CaWO4 in I41/a, (001) surface, 5.8 Å film | GGA-PBE | electron affinity 3.26 eV
ilmenite-type ZnSnO3 in R-3, (0001) surface, 19.1 Å film | WC | electron affinity 5.23 eV
Al2 Ga1 N1 P2 in #44, (100) face, 7.2 Å film | PBE0@PBE | electron affinity 3.87 eV
monoclinic wolframite scandium orthoniobate, (001) face, 10.1 Å film | r2SCAN meta-GGA | electron affinity 3.54 eV
tungsten telluride, substitutional Mo impurity at the W site in a sheet, 1 in 12 | DFT-LDA | electron affinity 3.79 eV
tantalum(V) oxide in #65, (110) face, 11.0 Å film | HSE06@PBE | electron affinity 3.44 eV [experimental value: Ta2O5 (phase not stated): electron affinity = 3.3 eV]
germanium monotelluride, (101̄0)-oriented slab, about 7 Å thick | GGA-PBE | electron affinity 4.12 eV
Al2 As1 Ga1 Sb2 in #156, (112̄0) face, 6.4 Å film | GGA-PBE | electron affinity 4.76 eV
diamond-cubic germanium, (110) face, 12.1 Å film, hydrogen-capped | PBE+D3(BJ) | electron affinity 3.76 eV
zinc gallium sulfide, (101)-oriented slab, about 9 Å thick (on the ordered crystal's own axes), with O for the outermost S | GGA-PBE | electron affinity 4.13 eV
Mg1 O2 Zn1 in #156, (112̄0) face, 9.9 Å film | PW91 | electron affinity 3.63 eV
pyrite-type CdS₂, (001) face, 9.4 Å film | HSE06@PBE | electron affinity 3.47 eV
KH in Fm-3m, (001) surface, 5.6 Å film | GGA-PBEsol (remark: doubtful: the cell, or its vacuum, may be too small for this result) | electron affinity 0.69 eV
In1 N2 Sc1, (112̄0)-oriented slab, about 7 Å thick, with Y for the outermost Sc | PW91 | electron affinity 2.98 eV
Ga1 In1 N2 in #156, (112̄0) face, 5.0 Å film | r²SCAN+D4 | electron affinity 4.55 eV
mercury(II) sulfate in #31, (100) face, 16.4 Å film | GGA-PBE | electron affinity 6.02 eV
InGa2P3 in P63mc, (10-10) surface, 3.4 Å film | HSE06@PBE | electron affinity 3.04 eV
anatase-type ZrO2 in I41/amd, (001) surface, 8.0 Å film | HSE06@PBE | electron affinity 1.88 eV [experimental value: ZrO2 (phase not stated): electron affinity = 2.4 eV]
Ga2TeSe in R3m, sheet, 3 layers | DFT-LDA (remark: doubtful) | electron affinity 4.05 eV
In3P2Sb in I-4m2, (100) surface, 6.5 Å film | GGA-PBEsol | electron affinity 4.63 eV
Br1 Cl1 Cs1 Tl1 in #99, (110) face, 10.3 Å film | GGA-PBE | electron affinity 2.05 eV
Bi1 Sb1 Sn1 Te4 in #160, 2D sheet, 2 layers | rev-vdW-DF2 (remark: doubtful) | electron affinity 4.60 eV
akimotoite (MgSiO3) in R-3, (0001) surface, 13.7 Å film | PBEsol+D3 | electron affinity 0.78 eV
zinc-blende InP in F-43m, (110) surface, 16.6 Å film | vdW-DF2 | electron affinity 4.32 eV [experimental value: electron affinity = 4.38 eV (single crystal, (110) face, photoelectric threshold minus gap)]